Simulation summary

Al₂PSb (P4̄m2) (-2.4% uniaxial strain along [100]) was studied in rev-vdW-DF2, where its energy relative to the unstrained cell equals 4.770 meV/atom and its uniaxial stress, positive in tension equals -2.546 GPa.
ScInO₃ (R32) (+2% biaxial strain in the (0001) plane) was studied in DFT (r2SCAN) (remark: doubtful), where its energy relative to the unstrained cell equals 9.895 meV/atom.
SnGeBi2Te5 (R3m) (+4.5% shear strain between [1-100] and [0001]) was studied in rev-vdW-DF2, where its energy relative to the unstrained cell equals 0.768 meV/atom and its shear stress equals -0.031 GPa.
Within DFT (PBEsol), LuTa₃O₉ (P2₁/m) (-2.25% biaxial strain in the (100) plane) is found to have an energy relative to the unstrained cell of 12.69 meV/atom and a mean in-plane stress, positive in tension of -7.322 GPa.